a shorted capacitor of tetragonal (P4mm) PbZr0.5Ti0.5O3 (001) between Ir-ended IrAl(001) electrodes, 16 cation planes thick, ending in (Zr,Ti)O2 below and PbO above, ordered alloy, CsCl-type IrAl strained to fit the film, abrupt single-domain model, polarized away from the top interface, at the interface that the polarization points toward / r2SCAN+rVV10 (remark: not checked against measurements; the electrode is strained by up to 5.7%) / areal density of contacts from the film's O to the electrode's Ir: 12.6 per nm² / shortest length of contacts from the film's O to the electrode's Ir: 2.19 Å / mean length of contacts from the film's O to the electrode's Ir: 2.19 Å / areal density of contacts from the film's Ti to the electrode's Ir: 12.6 per nm² / shortest length of contacts from the film's Ti to the electrode's Ir: 2.71 Å / mean length of contacts from the film's Ti to the electrode's Ir: 2.72 Å